DFT results

SrAuScTe3 (No. 63) by r2SCAN+rVV10 -> pressure derivative of the band gap -31.0 meV/GPa, theoretical volumetric deformation potential of the energy gap 1.44 eV, theoretical volume deformation potential of the minimum direct band gap 1.31 eV, bulk modulus (K) 46.3 GPa
KSn(C2O4)F (P21/c) by r2SCAN+rVV10 -> pressure derivative of the band gap -107 meV/GPa, theoretical volumetric deformation potential of the energy gap 2.09 eV, bulk modulus (K) 19.6 GPa
K3MoO(SH)S3 (No. 31) by r2SCAN+rVV10 -> pressure derivative of the band gap -54.4 meV/GPa, theoretical volumetric deformation potential of the energy gap 1.17 eV, theoretical volume deformation potential of the minimum direct band gap 1.17 eV, bulk modulus (K) 21.5 GPa
Ag2SnF7 (No. 15) by r2SCAN -> pressure derivative of the band gap 14.9 meV/GPa, theoretical volumetric deformation potential of the energy gap -0.59 eV, theoretical volume deformation potential of the minimum direct band gap 1.22 eV, normalized volume derivative of the magnetic moment, (V/M)(dM/dV) 0.06, bulk modulus (K) 39.5 GPa
GaPSe4 (No. 14) by r2SCAN+rVV10 -> pressure derivative of the band gap -219 meV/GPa, theoretical volumetric deformation potential of the energy gap 3.46 eV, theoretical volume deformation potential of the minimum direct band gap 4.11 eV, bulk modulus (K) 15.8 GPa
Y3RuO6 (R-3) by r2SCAN -> pressure derivative of the band gap -2.3 meV/GPa, theoretical volumetric deformation potential of the energy gap 0.38 eV, theoretical volume deformation potential of the minimum direct band gap 0.34 eV, normalized volume derivative of the magnetic moment, (V/M)(dM/dV) 0.09, bulk modulus (K) 168 GPa
ScCrN2 (No. 166) by r2SCAN -> pressure derivative of the band gap -6.4 meV/GPa, theoretical volumetric deformation potential of the energy gap 1.53 eV, theoretical volume deformation potential of the minimum direct band gap 2.15 eV, normalized volume derivative of the magnetic moment, (V/M)(dM/dV) 0.55, bulk modulus (K) 238 GPa
AgPN2 (No. 122) by r2SCAN -> pressure derivative of the band gap 20.9 meV/GPa, theoretical volumetric deformation potential of the energy gap -4.14 eV, theoretical volume deformation potential of the minimum direct band gap -4.73 eV, bulk modulus (K) 198 GPa